Calculated properties

According to r2SCAN meta-GGA, Y substituting for Ta in wolframite-type GaTaO4 in P2/c (1 in 4) has a cell parameter a of 4.674 Å, a unit-cell edge length b of 5.603 Å, a unit-cell edge length c of 5.069 Å, an average bond length at the dopant site (6 nearest neighbors) of 2.238 Å and a change in average atomic volume of 4.244 %.

At the DFT (PBEsol) level, a (010)-oriented InAlBP₃ surface in Imm2, #44 (film 9.2 angstroms in thickness) shows a mean nearest-neighbour (NN) spacing of 2.203 Å, a film thickness (nucleus to nucleus) of 8.099 Å and a shortest nearest-neighbor distance of 1.936 Å.

According to optB88-vdW, the cesium silver iridium chloride Cs₂AgIrCl₆ in Fm3̄m, #225 (remark: doubtful: it includes the strain energy of another functional's geometry) has an E_form of -1.39 eV atom⁻¹.

According to r2SCAN+D3(BJ), ordered HfSe₀.₅Te₁.₅ in Pm, #6 has a density of states within about 0.2 eV of the Fermi energy of 0.105 states/eV per atom.

According to r2SCAN+SOC, Ta substituting for Sc in rock-salt ScS in Fm-3m (1 in 16) has a ΔE_sub of 3.75 eV.

At the BEEF-vdW level, the (100) surface of Fe2PtNi in I4/mmm (5.5 Å film) shows a work function of 4.94 eV.

According to DFT (PBEsol), the (001) surface of HfTaSi in I4/mmm (14.5 Å film) has a work function of 3.38 eV.

According to r2SCAN meta-GGA, a neutral vacant carbon site (Va_C) (site 2 of 2) in zirconium niobium carbide Zr₅NbC₆ in C2/m, #12 (36-atom simulation cell) has an average outward movement of the atoms coordinating the defect site of 0.088 Å and a maximum host-atom displacement Δr_max of 0.150 Å.

At the HSE06 hybrid DFT level, Ta3Cu2 in I4/mmm shows a density of states within about 0.4 eV of the Fermi energy of 0.425 states/eV per atom.

According to HISS, Cu4SnPb7 in P-43m has a mean atomic volume of 24.8 Å^3/atom.

At the HSE06 hybrid DFT level, Bi substituting for Se in Cu3NbSeTe3 in R3m (1 in 4) shows a calculated max. energy gap near E_F of 1.342 eV and a calculated ε(lowest unoccupied) − ε(highest occupied) of 0.000 eV.

At the DFT (PBEsol) level, a neutral vacant silicon site (Va_Si) in zirconium platinum silicide ZrPtSi in P6₃mc, #186 (36-atom simulation cell) shows a density of states within about 0.4 eV of the Fermi energy of 0.375 states/eV per atom.

At the DFT (PBEsol) level, a (110)-oriented surface of Mn-Cu-Ga compound MnCu₂Ga in Fm3̄m, #225 (film 4.1 angstroms in thickness) shows a density of states within about 0.2 eV of the Fermi energy of 0.531 states/eV per atom, a spin polarization near E_F of -16.13 % and a largest on-site spin moment of 3.902 μB.

At the vdW-DF-cx level, Ga substituting for In in Sc3Ru2In3 in P-62m (1 in 9) shows a density of states within about 0.4 eV of the Fermi energy of 0.705 states/eV per atom.

According to HSE06 hybrid DFT, a neutral vacant cobalt site (Va_Co) (site 2 of 7) in PdCo₇Si₂Ge₂ in Pm, #6 (24-atom simulation cell) has a density of states within about 0.4 eV of the Fermi energy of 0.205 states/eV per atom, a spin polarization near E_F of 7.56 %, a total magnetization of the cell of 16.77 μB and a largest on-site spin moment of 1.877 μB.

According to HSE06 hybrid DFT, a neutral iridium-on-rhodium antisite defect (Ir_Rh) in Ir-Rh compound Ir₃Rh in C2/m, #12 (32-atom cell, Ir-rich growth conditions) (remark: doubtful: it includes the strain energy of another functional's geometry) has an energy of formation of -0.04 eV.

At the r2SCAN meta-GGA level, a (010)-oriented surface of Co-Pd-Ni compound Co₃PdNi₆ in P2₁/m, #11 (film 5.2 angstroms in thickness) shows a density of states within about 0.2 eV of the Fermi energy of 1.111 states/eV per atom, a spin polarization near E_F of -65.65 % and a largest on-site spin moment of 2.137 μB.

According to DFT (PBEsol), a neutral Si vacancy (site 1 of 2) in TiSi3O8 in C2 (24-atom cell) has a calculated max. energy gap near E_F of 3.203 eV.

At the DFT-LDA level, a palladium dopant on a silicon site (Pd_Si) in ThSi2-type yttrium disilicide in I4₁/amd, #141 (substituted fraction x = 1/20) (remark: doubtful: it includes the strain energy of another functional's geometry) shows a ΔE_sub of -2.29 eV.

At the HSE06 hybrid DFT level, the lanthanum scandium bismuth antimonide La₂Sc₂BiSb in I4mm, #107 (remark: doubtful: it includes the strain energy of another functional's geometry) shows an E_form of -0.94 eV atom⁻¹.

According to DFT (PBEsol), ZrPdIn2 in Cmcm (remark: without LO-TO splitting) has a highest Γ-point phonon frequency of 200 1/cm.

At the vdW-DF-cx level, Nb₇B₆S in P1̄, #2 (well-separated dopants) shows a density of states within about 0.4 eV of the Fermi energy of 0.384 states/eV per atom.

At the optB88-vdW level, a neutral tin-on-rhodium antisite defect (Sn_Rh) in Ca-Rh-Sn compound CaRh₃Sn₂ in P6mm, #183 (relative to the pure elements, supercell of 36 atoms) (remark: doubtful: it includes the strain energy of another functional's geometry) shows an energy of formation of 1.42 eV.

At the SG4 level, a (101)-oriented ThAsS surface in P4/nmm, #129 (film 14.3 angstroms in thickness) shows a work function of 3.78 eV.